Computed values

formula, functional, remark, migration barrier of the pair of substitutional Cu and a vacancy on Rh sites (along [001]) [eV], migration barrier of the pair of substitutional Cu and a vacancy on Rh sites (along [1-20]) [eV], migration barrier of the Cu interstitial or interstitialcy (along [001]) [eV], migration barrier of the Cu interstitial or interstitialcy (along [1-20]) [eV]
Cu diffusion along the Σ5(210)[001] STGB in fcc Rh, DFT (r2SCAN), this method missed its lab check, 1.12, 1.43, 1.29, 1.79